rev-vdW-DF2 run on reaction AlI3* + RhCl3* → AlClI3* + RhCl2* on the Al/Rh-terminated RhAl(110) surface (remark: this method missed its lab check; close to its periodic image, so may depend on the cell's size; further bonds break past the saddle) finished: E_a relative to separately adsorbed reactants = 0.15 eV
r2SCAN run on amorphous InGaZnO4 quenched at 3 K/ps, Zn atom (bonded to 4 O; 2.98 Å from the defect) at an O vacancy holding two H (charge +2; as one H on metal and a hydroxyl; the missing O was bonded to 1 In, 1 Ga and 1 Zn; nearest metals In at 2.0 Å, Ga at 2.0 Å, Zn at 2.5 Å, Zn at 2.9 Å and Ga at 2.9 Å) (remark: not checked against measurements; a learned potential made the glass; without the cell's charged background, about 0.2 eV higher per unit of positive charge; with the core hole its sign may differ) finished: Zn 1s BE shift (initial state only) vs. mean Zn BE of the defect-free film = 0.31 eV, Zn 1s BE shift (initial state only, same atom, defective minus pristine) = 0.05 eV
harmonic transition-state theory on RPBE//rev-vdW-DF2 run on reaction SiHCl3(a) → SiCl3(a) + H(a) on PtSi(011), Si termination, b < a < c axis convention (remark: the reactant is unbound in this method, so this means little) finished: log10 k_f(200 °C) in s⁻¹ = 9.1, log10 k_f(300 °C) in s⁻¹ = 9.6, log10 k_f(400 °C) in s⁻¹ = 10.0
r2SCAN run on Si(001)/SiO2 system, Si dangling bond (backed by three Si, a model of the Pb1 centre) near the interface, 0.6 Å into the Si from interface 2, total charge 0, reaction: Si• + H2 → Si-H + H (remark: one path at one site in one model; the end is hardly a minimum; the products have a lower arrangement; the same calculation in HSE06 missed its lab check) finished: formation energy of the final state from the neutral dangling bond and gas-phase H2 = 1.12 eV
PBEsol on rescaled r²SCAN geometries run on titanium monosilicide (TiSi) in Pnma, orthorhombic, interstitial B, P_B2H6 = P_H2 = 1 bar, solid solution only, compounds not considered (remark: not checked against measurements; beyond the dilute limit, so only a formal value) finished: log10 of the boron solubility (atoms per host atom) at 800 °C = -0.6
HSE06 ΔSCF on r²SCAN+rVV10 geometries run on α-cristobalite SiO2 (101) with silanol number α_OH = 4.9 nm⁻² (single silanols), O atom (in C4H13N2OSn; bonded to H and Sn; accepting an H bond from O, donating an H bond to O) of the adsorbed product of the step O-Sn(NMe2)3* + H2O → O-Sn(NMe2)2(OH)* + HNMe2 (earlier: Sn(NMe2)4 binds at O-H and loses NMe2 as HNMe2), adsorbate coverage of 0.61 per nm² (remark: its lab check passed, but had no case like this; the product may have lower forms) finished: O 1s BE (vs. E_vac of the adsorbate-free surface, one-point calibration to experiment) = 537.75 eV, E_B(O 1s) − E_B(substrate O 1s) = -0.20 eV
HSE06 on r²SCAN+rVV10 geometries run on zincblende AlN with 16.7% Sc cation substitution, fully relaxed, single Al40Sc8N48 SQS (remark: not checked against measurements) finished: relative energy with respect to the wurtzite phase = 80.3 meV per formula unit
rev-vdW-DF2 run on N(CH3)3 on the (111) surface of copper finished: shortest N–Cu bond length between adsorbate and surface = 2.24 Å, C–N bond distance in the adsorbate = 1.48 Å
PBEsol ΔSCF on r²SCAN+rVV10 geometries run on HfO2(-111) (monoclinic, hydroxylated, 2.3 terminal OH nm⁻² + 2.3 bridging OH nm⁻²), surface Hf atom (bonded to 6 O, and to N of the adsorbate; 1.6 Å below the adsorbate-free surface's top heavy atom) beside the adsorbed product of the step O-H* + SiMe2(NMe2)2 → O-SiMe2(NMe2)* + HNMe2, adsorbate coverage of 0.76 per nm² (remark: its lab check passed, but had no case like this; its calibration, in a metal, may not carry over; the product may have lower forms; less sure for a transition metal in a compound) finished: Hf 4f7/2 BE (vs. E_vac of the adsorbate-free surface, one-point calibration to experiment) = 21.15 eV
PBE0-D3(BJ)//ωB97X-D3(BJ) run on gas-phase dissociative ionization e⁻ + RhMe(CO)2 → RhMe(CO)⁺ + CO + 2 e⁻ (remark: not checked against measurements) finished: thermodynamic energy threshold E_thr at 0 K = 9.37 eV
scalar-relativistic r²SCAN run on an isolated pair of neutral Pd atoms, lowest electronic state found finished: HOMO energy at 0.35 Å = -5.15 eV, HOMO energy at 0.4 Å = -5.11 eV, HOMO energy at 0.45 Å = -4.68 eV, HOMO energy at 0.5 Å = -5.45 eV, HOMO energy at 0.6 Å = -5.50 eV, HOMO energy at 0.7 Å = -4.95 eV
PW6B95-D3(BJ)//ωB97X-D3(BJ) run on gas-phase insertion NbH3Cp2 + SiH2 → NbH2(SiH3)Cp2 (remark: the same calculation in ωB97M-V missed its lab check on activation energies) finished: ΔH‡(298 K) relative to separated reactants on the singlet surface = -116.5 kJ/mol
transition-state theory on r²SCAN-D4//PBE0-D3(BJ) run on gas-phase reaction Rh(iPr-amd)(CO)2 + NH3 → Rh(NH2)(CO)2 + HiPr-amd, iPr-amd: N,N'-diisopropylacetamidinato (remark: not checked against measurements; the saddle lies below the separated products; the barrier from the reactants' complex may be much higher) finished: base-10 logarithm of the per-molecule reaction rate in s⁻¹ at 200 °C and p(co-reactant) = 100 Pa = -5.5, base-10 logarithm of the per-molecule reaction rate in s⁻¹ at 300 °C and p(co-reactant) = 100 Pa = -2.9, base-10 logarithm of the per-molecule reaction rate in s⁻¹ at 400 °C and p(co-reactant) = 100 Pa = -1.0
ωB97M-V/SMD//B3LYP-D4 run on H3O⁺-mediated hydrolysis of the Si–C bond of the SiC or SiCO model cluster Si(OH)3-CH2SiH3 in water, 2 extra explicit H2O, [etchant] = 1 M, dissociative mechanism (remark: this method missed its lab check; probably too high, as the hydronium must stay beside the bond) finished: electronic energy of the reactant complex relative to the isolated reactants = -37.9 kJ/mol, electronic energy of the first transition state relative to the separated reactants (H transfer) = 98.4 kJ/mol, electronic energy of the first intermediate relative to the separated reactants (with the bond whole) = 75.8 kJ/mol, electronic energy of the second intermediate relative to the separated reactants (with the bond broken and nothing in its place) = 53.9 kJ/mol, ΔE_el(TS3, Si–O formation) vs. separated reactants = 66.8 kJ/mol, electronic energy ΔE of the product complex referenced to the free reactants = -100.2 kJ/mol
scalar-relativistic CCSD(T) run on an isolated pair of neutral C and Ar atoms, lowest electronic state found, relative to the separate atoms (remark: not checked against measurements) finished: interatomic potential energy U(r) at r = 0.8 Å = 74.88 eV, interatomic potential energy U(r) at r = 0.9 Å = 44.82 eV, interatomic potential energy U(r) at r = 1 Å = 27.01 eV, interatomic potential energy U(r) at r = 1.1 Å = 16.53 eV, interatomic potential energy U(r) at r = 1.2 Å = 10.36 eV, interatomic potential energy U(r) at r = 1.3 Å = 6.690 eV
PBEsol run on tetragonal (P42/nmc) HfO2 with Lu on 3.12% of the cation sites and Ta on 3.12% of the cation sites, stress-free, one quasi-random Hf30LuTaO64 cell (remark: the same calculation in r2SCAN+rVV10 missed its lab check; the cell is held, and may deform if free; functionals disagree widely) finished: mean static relative permittivity at constant strain = 90.0, smallest principal component of the clamped static dielectric tensor = 19.2, middle principal static relative permittivity at fixed strain = 92.9, highest principal static k value at fixed strain = 157.9
HSE06-D3(BJ) on r²SCAN+rVV10 geometries run on one NO molecule on free-standing monolayer h-BN with a four-atom hole (one N and its three neighbours) whose 6 rim atoms are replaced by O (remark: r2SCAN+rVV10 missed its lab check on the few such cases measured; a lower site may be missing; partly strain, at r2SCAN+rVV10's lattice constant) finished: barrier to pass through the sheet from its deepest physisorption well = 0.76 eV
ωB97M-V//ωB97X-D3(BJ) run on gas-phase dissociation BCl(NMe2)⁺ → B(NMe2) + Cl⁺ (remark: not checked against measurements) finished: reaction energy for dissociation at 0 K = 10.36 eV
ωB97M-V//ωB97X-D3(BJ) run on homogeneous gas-phase silylation step Ti(CH3)Cl3 + Si2H6 → Ti(SiH3)Cl3 + SiH3CH3 (remark: not checked against measurements; a lower saddle may exist) finished: ΔH‡(298 K) relative to separated reactants on the singlet surface = 152.1 kJ/mol
LDA on r²SCAN+rVV10 geometries run on free-standing (0001) film of 10 cation layers cut from layered hexagonal (P63/mmc) ZnO, Miller indices referred to a 3.4 × 3.4 × 4.4 Å cell, clean surface (remark: not checked against measurements) finished: surface formation energy (mean of both faces) = 0.65 J/m2, ΔE vs. bulk WZ (P63mc) = 205.4 meV per cation, energy of the crystal that it was cut from relative to the bulk wurtzite (P63mc) phase = 123.7 meV per cation, magnitude of the vacuum potential step across the slab = 0.00 eV
HSE06 run on ordered Hf0.5Zr0.5O2 in P2_1, monoclinic, S-for-O substitution, ordered alloy, substitution at a 2a site surrounded by 2 zirconium, 1 hafnium and 1 oxygen atoms, on average 2.21 Å away (remark: a charge may not be stable; the host's gap may be too narrow) finished: (4+/2+) charge transition level above the VBM = 1.41 eV, (4+/2+) charge transition level below the CBM = 4.34 eV, (2+/0) charge transition level above the VBM = 1.96 eV, (2+/0) charge transition level below the CBM = 3.79 eV, (0/-) charge transition level above the VBM = 5.36 eV, (0/-) charge transition level below the CBM = 0.39 eV
r²SCAN-D4//PBE0-D3(BJ) run on gas-phase reaction Ba(NEtMe)2 → Ba(NEtMe) + NEtMe (remark: not checked against measurements) finished: reaction enthalpy for bond cleavage at 298 K = 245.5 kJ/mol
optB88-vdW//rev-vdW-DF2 run on surface-bound SiH3Cl on silicon-terminated Mo3Si(110) (remark: the same calculation in rev-vdW-DF2 missed its lab check on binding energies) finished: harmonic-oscillator adsorption free energy at 10 Pa, 200 °C = -0.18 eV, harmonic-oscillator adsorption free energy at 10 Pa, 300 °C = 0.07 eV, harmonic-oscillator adsorption free energy at 10 Pa, 400 °C = 0.33 eV
ωB97M-V//ωB97X-D3(BJ) run on dissociation of IrO2(OH)2⁺ into IrO2(OH) and OH⁺ in the gas phase (remark: not checked against measurements; unsure, as CCSD(T) disagrees) finished: reaction energy for dissociation at 0 K = 5.02 eV
binary-encounter-Bethe (BEB) theory on Hartree-Fock orbitals with an ωB97M-V threshold run on gaseous Ir(CO)2(NO), name: dicarbonyl(nitrosyl)iridium (remark: not checked against measurements; Hartree-Fock's electronic state may differ from DFT's) finished: peak value of the total electron ionisation cross-section Q_ion = 13.2 Å², electron energy at the ionization cross section maximum = 90 eV
r2SCAN run on theta-tantalum mononitride in P-6m2, hexagonal, B-for-N substitution (remark: not checked against measurements) finished: lowest principal elastic dipole moment (positive sign: defect expands the lattice) = 5.6 eV, intermediate principal elastic dipole component (sign convention: positive = expansive) = 9.5 eV, elastic dipole tensor, max. principal value (> 0 for expansion) = 9.5 eV
rev-vdW-DF2 run on reaction Mo(C6H6)2* + O* → Mo(cyclo[CCHCHCHCHCH])(C6H6)* + OH* on Mo(110) precovered with 4.6 O per nm², slab area 1.75 × 10⁻¹⁴ cm² per cell (remark: this method missed its lab check on clean surfaces' barriers) finished: E_a relative to separately adsorbed reactants = 1.53 eV
PBEsol on HSE06 geometries run on 4H-silicon carbide, missing Si atom paired with a F-for-C substitution, 4H, charge state 0, S = 1/2, hexagonal C and quasi-cubic Si sites, approximately C1 symmetry finished: summed spin population Σρ(C) = 0.93 electrons, summed spin population Σρ(F) = 0.00 electrons, summed spin population Σρ(Si) = 0.07 electrons
rev-vdW-DF2//r²SCAN+rVV10 run on fluorinated beta-Ga2O3(010), 11.6 F/nm², ligand transfer F* + BBr3 → Br* + BFBr2, which hands Br to a top Ga atom (originally bonded to 3 F and 2 O), periodic surface cell, 1.37 nm² in area (remark: not checked against measurements; the surface is metastable, as it has a lower form) finished: adsorption energy of the reactant in the initial state, negative when bound = -1.51 eV, reaction energy from the separated reactants to the separated products, in the surface's lowest form found = -1.23 eV
rev-vdW-DF2//r²SCAN+rVV10 run on glassy AlF3, reaction AlBr* + F* + SiBr4(g) → AlBr2* + SiFBr3(g) at a top Al atom (originally bonded to 5 F), periodic surface cell, 1.39 nm² in area (remark: not checked against measurements; one site of one small amorphous model) finished: reaction energy of the ligand's uptake = 0.00 eV
ωB97X-D3(BJ) run on gaseous CHF2CF2, name: 1,1,2,2-tetrafluoroethyl radical finished: minimum Hirshfeld atomic charge q(F) = -0.09 e, maximum F partial atomic charge (Hirshfeld) = -0.06 e, Hirshfeld charge of the C atom with no attached H = 0.10 e, Hirshfeld group charge of CH = 0.18 e, lowest Hirshfeld spin population on a single F atom = 0.00, maximum Hirshfeld spin population on a single F atom = 0.11
r²SCAN+rVV10 run on polar Pca2₁ phase of ZrO2 with 3.12 cat.% Ga and 3.12 cat.% Ta, fully relaxed, one Zr30GaTaO64 SQS, uniform shift-across (SA) switching path through Pbcm, O passing through the cation planes finished: mean distance moved by the anions relative to the cations = 0.722 Å, path-averaged effective charge of an anion = -2.03 e